First-principles data

According to DFT (r2SCAN), C on O's site next to interstitial H in monoclinic HfO2 [P21/c] (on the O site with 4 Hf neighbours at a mean 2.20 Å, net spin 1 μB at charge -2 and 0 μB at charge -3) (remark: one charge is never the lowest (negative U); the pair isn't bound at some charges; the host also self-traps holes; from an extrapolated curve; such barriers missed their lab check, and real ones can be far lower) has a classical capture barrier from the configuration-coordinate curves (hole capture at charge -3) of 0.74 eV.